DFT-r2SCAN predicts that boron fluoride oxide (Amm2) has a calculated E_g (direct) of 7.92 eV.